DFT results

Q: What does HISS give for an O vacancy in the interfacial region of orthorhombic HfO2(100) on amorphous SiO2 (0.7 Å into the orthorhombic HfO2 from interface 1, total charge +1, reaction: H in the O vacancy → the vacancy + H on a nearby anion) (remark: one path at one site in one model; not checked against measurements)?
A: The forward energy barrier is 3.26 eV, the reverse barrier is 0.44 eV and the energy change of the reaction (products minus reactants) is 2.82 eV.

Task: estimate the harmonic transition-state theory on optB88-vdW//rev-vdW-DF2 result for the surface reaction RuHOF3* + H* ⟶ RuOF3* + H2* on the Ru(0001) slab (remark: the same calculation in rev-vdW-DF2 missed its lab check on barriers; further bonds break past the saddle).
Answer: log10 k_fwd (s⁻¹ per site, unit coverages) at 200 °C 5.1, log10 k_fwd (s⁻¹ per site, unit coverages) at 300 °C 6.7, log10 k_fwd (s⁻¹ per site, unit coverages) at 400 °C 7.9 and log10 of the reverse rate coefficient in s⁻¹ per surface site at 300 °C, for unit coverages of the reacting species 8.0

Task: estimate the LAK on r²SCAN geometries result for an In atom (bonded to 5 O; 3.56 Å from the defect) at an O vacancy holding one H (charge +1; as H on metal; the missing O was bonded to 1 In and 3 Zn; nearest metals Zn at 1.9 Å, In at 1.9 Å, Zn at 2.0 Å, Zn at 3.1 Å and Zn at 3.2 Å) in low-density amorphous InGaZnO4 (4.75 g/cm³) (remark: such values missed their lab check, which had only other elements; a learned potential made the glass; the sign means little, as η is near 1).
Answer: ¹¹⁵In NMR quadrupolar coupling parameter C_Q 238 MHz

Task: estimate the r²SCAN+rVV10//rev-vdW-DF2 result for adsorbed CH3Cl on the Ru/Si-terminated (110) surface of CsCl-type RuSi (remark: the same calculation in rev-vdW-DF2 missed its lab check on binding energies).
Answer: Gibbs free energy change on adsorption (harmonic) at 200 °C and 10 Pa 0.52 eV, Gibbs free energy change on adsorption (harmonic) at 300 °C and 10 Pa 0.74 eV and Gibbs free energy change on adsorption (harmonic) at 400 °C and 10 Pa 0.95 eV